SrNi₂Ga₃ in Cmcm was studied in DFT (r2SCAN), where its Sr 4d PDOS at EF (states/eV/Sr atom) equals 0.46, its Ni 3d PDOS at EF (states/eV/Ni atom) equals 0.59, its Ga 4s PDOS at EF (states/eV/Ga atom) equals 0.029 and its Ga 4p PDOS at EF (states/eV/Ga atom) equals 0.36.
Within DFT (r2SCAN), Zr₃CoIr in C2/m is found to have a Zr 4d PDOS at EF (states/eV/Zr atom) of 0.92, a Co 3d PDOS at EF (states/eV/Co atom) of 0.63 and an Ir 5d PDOS at EF (states/eV/Ir atom) of 0.27.
Within DFT (r2SCAN), Hf₆Si₂P in P6̄2m is found to have a Hf 5d PDOS at EF (states/eV/Hf atom) of 0.28, a Si 3p PDOS at EF (states/eV/Si atom) of 0.081 and a P 3p PDOS at EF (states/eV/P atom) of 0.020.
YZr5 in P-62m was studied in DFT (r2SCAN), where its Y 4d PDOS at EF (states/eV/Y atom) equals 0.35 and its Zr 4d PDOS at EF (states/eV/Zr atom) equals 0.67.
Within DFT (r2SCAN), Er₂Ru₃Ge₅ in Ibam is found to have an Er 5d PDOS at EF (states/eV/Er atom) of 0.12, a Ru 4d PDOS at EF (states/eV/Ru atom) of 0.21, a Ge 4s PDOS at EF (states/eV/Ge atom) of 0.010 and a Ge 4p PDOS at EF (states/eV/Ge atom) of 0.087.
Within r2SCAN+rVV10, IrV₃Te₈ in C2/m is found to have an Ir 5d PDOS at EF (states/eV/Ir atom) of 0.18, a V 3d PDOS at EF (states/eV/V atom) of 0.66, a Te 5s PDOS at EF (states/eV/Te atom) of 0.006 and a Te 5p PDOS at EF (states/eV/Te atom) of 0.26.
Within DFT (r2SCAN), Fe₃Ge₂ in R3̄m is found to have a Fe 3d PDOS at EF (states/eV/Fe atom) of 0.62, a Ge 4s PDOS at EF (states/eV/Ge atom) of 0.022 and a Ge 4p PDOS at EF (states/eV/Ge atom) of 0.25.
ScZr₅N₄ in C2/m was studied in DFT (r2SCAN), where its Sc 3d PDOS at EF (states/eV/Sc atom) equals 0.19, its Zr 4d PDOS at EF (states/eV/Zr atom) equals 0.65 and its N 2p PDOS at EF (states/eV/N atom) equals 0.080.
Sr₂NiPtO₆ in P2₁/c was studied in r2SCAN+U, where its Sr 4d PDOS at EF (states/eV/Sr atom) equals 0.060, its Ni 3d PDOS at EF (states/eV/Ni atom) equals 0.19, its Pt 5d PDOS at EF (states/eV/Pt atom) equals 1.06 and its O 2p PDOS at EF (states/eV/O atom) equals 0.32.
NbAuZn2 in P4/mmm was studied in DFT (r2SCAN), where its Nb 4d PDOS at EF (states/eV/Nb atom) equals 0.73, its Au 5d PDOS at EF (states/eV/Au atom) equals 0.065 and its Zn 3d PDOS at EF (states/eV/Zn atom) equals 0.011.
Within DFT (r2SCAN), NiPtCu₂ in C2/m is found to have a Ni 3d PDOS at EF (states/eV/Ni atom) of 0.85, a Pt 5d PDOS at EF (states/eV/Pt atom) of 0.46 and a Cu 3d PDOS at EF (states/eV/Cu atom) of 0.11.
Within DFT (r2SCAN), Y₂ScSn₂ in P4/mbm is found to have an Y 4d PDOS at EF (states/eV/Y atom) of 0.77, a Sc 3d PDOS at EF (states/eV/Sc atom) of 1.35, a Sn 5s PDOS at EF (states/eV/Sn atom) of 0.019 and a Sn 5p PDOS at EF (states/eV/Sn atom) of 0.30.